Computed values

- Eu3Ga2F8 (I4/mmm): r2SCAN+rVV10 (remark: the magnetic order is undecided) largest atomic moment 6.57 μB, magnetisation 1.13 T, size of the spin polarisation at Fermi level 95 %, lead of parallel spins over the best other order 0.0 meV per magnetic atom
- cesium hexafluoroplatinate(IV) (Cs2PtF6) (P-3m1): r2SCAN meta-GGA computed band gap 3.27 eV
- Sr2MnOsO6 (I-4): r2SCAN meta-GGA volume 12.0 Å³/atom
- CsLi2Bi (Fm-3m): HSE06 hybrid DFT computed least direct gap 1.09 eV
- SmZn3N3 (R3m): r2SCAN meta-GGA formation energy -0.54 eV/atom
- BeSiO3 (P4_2/ncm): HSE06 hybrid DFT formation energy -2.72 eV/atom
- LaYW2C3 (Cm): r2SCAN meta-GGA volume 15.9 Å³/atom
- NiCr2S2Cl4 (P-1): r2SCAN+rVV10 density 3.43 g/cm³, cohesive energy 3.83 eV/atom
- Ca2BiIrO6 (R-3): r2SCAN meta-GGA net magnetic moment 0.00 μB/atom
- LiTi2Mn2Al (C2/m): r2SCAN meta-GGA volume 15.5 Å³/atom
- BaHPO4·H2O (P2_1): r2SCAN+rVV10 density 3.45 g/cm³, cohesive energy 4.86 eV/atom
- Na3Gd3Mg2S8 (C2/m): DFT (PBE) density 4.03 g/cm³, energy above competing phases 51 meV/atom, cohesive energy 4.31 eV/atom
- K5TlP2S (Imm2): HSE06 under pressure (with r2SCAN+rVV10's cells and pressures) HSE06 gap's slope with the logarithm of the volume -2.29 eV, least direct HSE06 gap's slope with the logarithm of the volume -2.74 eV
- Cs2PtAs2 (Cmme): HSE06 hybrid DFT computed band gap 1.71 eV
- Hf2As3PS4 (R3m): HSE06 hybrid DFT computed least direct gap 1.45 eV
- GaSnPN4 (I-4): r2SCAN meta-GGA formation energy -0.36 eV/atom